DFT (LDA) run on PdCoZr4 (I422) finished: density of states N(E) averaged over approximately EF ± 0.4 eV = 1.189 states/eV per atom
MACE-MPA-0 (machine-learned potential) run on TiZr2Ca3N6 (C2/m) (remark: without LO-TO splitting) finished: highest phonon wavenumber at q = 0 (without LO–TO splitting) = 601 cm-1
DFT-PBEsol run on Ca3SeTe2 (P-3m1) finished: ΘD (elastic) = 273.6 K
LAK run on AlMo2VC2 (P63/mmc) finished: calculated bandgap = 0.00 eV
SevenNet-l3i5 (machine-learned potential) run on LaPd2Ag3 (P6/mmm) (remark: without LO-TO splitting) finished: highest phonon wavenumber at q = 0 (without LO–TO splitting) = 218 cm-1
DFT-HSE06 run on MoTi3C2As2 (P3m1) (remark: doubtful: it includes the strain energy of another functional's geometry) finished: E_f = -0.88 eV per atom
DFT-HSE06 run on TiPt2In (P4/mmm) finished: volume per atom = 16.7 Å^3/atom
DFT-HSE06 run on SnSi3 (Imm2) (remark: without LO-TO splitting) finished: highest phonon wavenumber at q = 0 (without LO–TO splitting) = 478 cm-1
DFT-r2SCAN run on Ga2BN2Sb (Cm) finished: density of states N(E) averaged over approximately EF ± 0.2 eV = 0.131 states/eV per atom
DFT-PBEsol run on TlMgAsCl6 (P312), on the lattice of MgTlSbCl6 finished: calculated lowest direct band-gap energy E_dir = 3.199 eV
DFT-HSE06 run on AlInCu2Ag2Ti2 (P-4m2) finished: density of states N(E) averaged over approximately EF ± 0.2 eV = 0.378 states/eV per atom
PET-OMAD-S (machine-learned potential) run on AlZnPSe (R3m) finished: bulk modulus K = 73 GPa